First-principles data

rev-vdW-DF2 run on HCHO* → HCO* + H* on Ru(0001) precovered with 0.6 cymene nm⁻², 1.59 nm² cell, cymene: p-cymene (remark: this method missed its lab check on clean surfaces' barriers; any barrier to entering the layer is left out) finished: transition-state energy referenced to the vapour-phase reactant = -1.33 eV
optB88-vdW//rev-vdW-DF2 run on elementary step MoOCl4* → MoOCl3* + Cl* on Al-covered Mo(110) with 14.3 preadsorbed Al atoms per nm², 1.12 nm² cell (remark: the same calculation in rev-vdW-DF2 missed its lab check on clean surfaces' barriers) finished: transition-state energy referenced to the vapour-phase reactant = -4.08 eV